[PBEsol on r2SCAN geometries] substitutional Rh on the Cu site in amorphous Cu50Ta50, mean over sites (remark: not checked against measurements; a learned potential made the glass; only 2 sites gave a value; sites were chosen for an easy hop of the host's atom): binding energy of the solute–V_Cu pair at neighbouring sites (positive = bound) = 0.03 eV, hopping barrier to a neighbouring vacant Cu site = 0.76 eV